Computed values

We ran PBEsol on the Co-Ni-Cu compound Co2NiCu2 in R3m, #160 (-1.5% biaxial strain in the (0001) plane) and found that its εzz (z normal to the (0001) plane) is 0.923 %.